PBEsol ΔSCF on r2SCAN+rVV10 geometries gives a C atom (bonded to 2 H, N and C) of intact adsorbed (3-aminopropyl)triethoxysilane on dehydrated amorphous SiO2 with strained, exposed Si sites and 1.4 free OH/nm² (adsorbed at an areal density of 0.69/nm²) (remark: not checked against measurements; one small patch, and a learned potential made the glass; the surface is metastable, as it has a lower form) a core-level C 1s binding-energy shift (relative to C bonded to 2 H, N and C in gaseous APTES) of 1.34 eV.